RbNbOBr4 [C2]; r2SCAN+rVV10 shifted to the HSE06 gap; index of refraction for b-polarized light (589 nm) 2.02; index of refraction at 589 nm for light polarized perpendicular to the ab-plane 2.29; na(589 nm) 2.40
ordered TlBr0.4Cl0.6 [C2/m]; r2SCAN+rVV10 shifted to the HSE06 gap; index of refraction for b-polarized light (589 nm) 2.24; n (λ = 589 nm, E at 8° to a) 2.28; n (λ = 589 nm, E nearly ⊥ ab) 2.29
Cs2MgNp2S6 (cesium magnesium neptunium sulfide) [C2/m]; r2SCAN+rVV10 shifted to the HSE06 gap; index of refraction at 589 nm for light polarized perpendicular to the ab-plane 2.10; n (λ = 589 nm, E at 30° to a) 2.30; refractive index for 589 nm light polarised at an angle of 30° to the b-axis 2.35
C15H17N5O2 [P-1]; r2SCAN+rVV10 shifted to the HSE06 gap; n (λ = 589 nm, E at 18° to a) 1.66; refractive index at 589 nm nearly normal to the ac plane 1.74; principal refractive index at 589 nm (axis inclined 31° to c) 1.88
silicon monoselenide [Cmc2_1]; r2SCAN+rVV10 shifted to the HSE06 gap; na(589 nm) 3.02; index of refraction for b-polarized light (589 nm) 2.90; refractive index along the c axis at 589 nm 2.38
K3NaCe2O6 (potassium sodium cerium oxide) [C2/m]; r2SCAN shifted to the HSE06 gap; index of refraction at 589 nm for light polarized perpendicular to the ab-plane 1.82; index of refraction for b-polarized light (589 nm) 1.93; na(589 nm) 1.93
Li2GeAs2 [P2_1/c]; r2SCAN shifted to the HSE06 gap; principal refractive index at 589 nm (axis inclined 18° to c) 3.66; index of refraction for b-polarized light (589 nm) 3.90; n (λ = 589 nm, E at 20° to a) 4.62
Na2CuMgF6 (sodium copper magnesium fluoride) [P2_1/c]; r2SCAN shifted to the HSE06 gap; index of refraction for b-polarized light (589 nm) 1.39; n (λ = 589 nm, E at 18° to a) 1.39; principal refractive index at 589 nm (axis inclined 18° to c) 1.41
C13H11Cl2N3O3 [P2_1]; r2SCAN+rVV10 shifted to the HSE06 gap; n (λ = 589 nm, E at 23° to a) 1.58; index of refraction for b-polarized light (589 nm) 2.00; principal refractive index at 589 nm (axis inclined 28° to c) 2.31
C8H16Ba2O14 [P-1]; r2SCAN+rVV10 shifted to the HSE06 gap; n (λ = 589 nm, E at 10° to a) 1.55; principal refractive index at 589 nm (axis inclined 41° to c) 1.60; refractive index for 589 nm light polarised at an angle of 21° to the b-axis 1.68
K6Na3GaSb4 (potassium sodium gallium antimonide) [P6_3/mmc]; r2SCAN+rVV10 shifted to the HSE06 gap; ordinary index no at 589 nm (E ⊥ c) 3.81; refractive index along the c axis at 589 nm 2.92
NASICON-type NaSn2(PO4)3 [R-3]; r2SCAN shifted to the HSE06 gap; ordinary index no at 589 nm (E ⊥ c) 1.61; refractive index along the c axis at 589 nm 1.62